First-principles data

formula  case  method  remark  result
O/Mo(110) (2×1), θ = 0.5 ML, threefold-hollow adsorption  one impact of a neutral 25 eV Xe atom, θ_i = 0°, aimed at a spot 0.1 Å from the highest-lying Mo atom, trajectory line 1.77 Å from O lying 1.1 Å above the top and 1.78 Å from O lying 1.1 Å above the top, T = 0 K, depth counted down from the host's highest atom, negative above it  r2SCAN molecular dynamics  one trajectory, not a mean  kinetic energy of the slab (at 73.3 fs) 12.65 eV; kinetic energy of the slab (at 115.2 fs) 8.24 eV; kinetic energy of the slab (at 199.2 fs) 7.05 eV; kinetic energy of the slab (at 282.2 fs) 10.55 eV; kinetic energy of the slab (at 360.2 fs) 7.07 eV; kinetic energy of the slab (at 444.2 fs) 5.31 eV
initially bare TiN(100), after 2.8 exchanges per nm² of N for 3 Cl  one impact of a neutral 25 eV Ar atom, incident along the normal, aimed at a point 0.1 Å from the highest Ti atom, on a line that passes 0.10 Å from Ti at the top and 0.09 Å from N 1.9 Å below the top, slab at 0 K, depths below the host's highest atom, negative above it  r2SCAN molecular dynamics  one trajectory, not a mean  kinetic energy of the slab (at 1.2 fs) 0.00 eV; kinetic energy of the slab (at 7.1 fs) 0.00 eV; kinetic energy of the slab (at 13 fs) 0.00 eV; kinetic energy of the slab (at 18.9 fs) 0.01 eV; kinetic energy of the slab (at 26.2 fs) 0.94 eV; kinetic energy of the slab (at 28.8 fs) 4.15 eV